Calculated properties

crystal; symmetry; case; theory; remark; surface energy γ [J/m²]; experiment
AsCe2N (11-20) surface; R-3m; 7.5 Å film; r²SCAN; -; 1.21; -
cobalt nickel silicide (Co2NiSi6); I4/mmm; (100) surface plane, 7.5 Å film; PW91; doubtful: it includes the strain energy of another functional's geometry; 1.50; -
GaAl2PAs2; Imm2; (010) surface, 12.0 Å film; PET-OMat-S (machine-learned potential); -; 0.73; -
Co; Fm-3m; (111) surface, 6.0 Å film; PET-OMat-S (machine-learned potential); -; 2.10; Co (Fm-3m): mean surface energy 1.95 J/m² (solid-vapour, near melting point)
ordered Ge0.5Si0.5O2 (010) surface; Cmmm; 9.2 Å film; MACE-MPA-0 (machine-learned potential); -; 1.07; -
scandium niobium silicide (ScNbSi2); Pmn21; (100) surface plane, 7.4 Å film; rVV10; doubtful: it includes the strain energy of another functional's geometry; 1.89; -
half-Heusler BiDyPt (110) surface; -; 4.7 Å film; GGA-PBEsol; -; 0.97; -
Nb (110) surface; Im-3m; 9.3 Å film; WC; doubtful: it includes the strain energy of another functional's geometry; 2.29; Nb (Im-3m): mean surface energy 2.1 J/m² (high temperature, near melting point)
Al2BN3; Cmc21; (100) surface, 8.9 Å film; GGA-PBE; -; 2.59; -
WC-type CTa (11-20) surface; P-6m2; 7.6 Å film; GGA-PBE; doubtful: it includes the strain energy of another functional's geometry; 2.60; CTa (phase not stated): mean surface energy 1.29 J/m² (1373 K)
ordered SrZr0.5Ti0.5O3 (100) surface; I4/m; 8.5 Å film; GGA-PBE; -; 0.97; -
lithium magnesium mercury germanide (Li4MgHg2Ge); R3m; (11-20) surface plane, 6.8 Å film; PET-MAD-S 1.6 (machine-learned potential); -; 0.66; -
Ga2Al3P4As; R3m; (11-20) surface, 7.9 Å film; GGA-PBE; -; 0.77; -
β-N4Si3 (0001) surface; P63/m; 4.4 Å film; PBE+D3; doubtful: it includes the strain energy of another functional's geometry; 3.03; N4Si3 (phase not stated): mean surface energy 1.8 J/m² (powder, clean, not oxidised)
cesium nickel oxide (Cs2NiO2); I4/mmm; (110) surface plane, 12.3 Å film; GGA-PBE; doubtful: it includes the strain energy of another functional's geometry; 0.13; -
ordered InP0.8Sb0.2 (11-20) surface; R3m; 8.5 Å film; GGA-PBEsol; -; 0.54; -